* CuPd<sub>2</sub>Ir<sub>3</sub> (#164), external pressure of 3 GPa: PBEsol+DMFT largest lasting moment of a d shell in the paramagnet 0.054 μB, largest instantaneous moment of a d shell 0.761 μB, mass enhancement of the quasiparticles 1.027
* L12 Pd<sub>3</sub>Fe, under uniaxial strain of -1.6% in the [110] direction: PBEsol+DMFT largest lasting moment of a d shell in the paramagnet 2.971 μB, largest instantaneous moment of a d shell 3.081 μB